Simulation summary

r2SCAN meta-GGA run on C dangling bond back-bonded to three Si atoms near the SiO2/4H-SiC(1-100) interface, 0.4 Å into the 4H-SiC from interface 1 (remark: one site in one model; the same calculation in HSE06 failed its lab check) finished: transition level above valence band of 4H-SiC (0/-1) = 1.38 eV